First-principles data

DFT-PBEsol gives B12SbP (R3m, rhombohedral) a density ρ of 3.541 g cm⁻³, a mean NN distance of 1.791 Å, a unit-cell edge length a of 6.206 Å, a unit-cell parameter c of 11.91 Å, a mean nearest-neighbour (NN) distance of antimony for a coordination number of 3 of 2.107 Å and a mean nearest-neighbour (NN) distance of phosphorus for a coordination number of 3 of 1.970 Å.

HSE12s predicts that the (110) face of Ti5CN4 (I4/mmm, tetragonal) (film thickness 8.4 Å) has a work function Φ of 2.8 eV.